Calculated properties

hexagonal HgMo₃Se₆ (P6̄m2) / r2SCAN+rVV10 / bulk modulus 47 GPa
rhombohedral Ca₃NdO₄ (R3̄m) / DFT (r2SCAN) / bulk modulus 123 GPa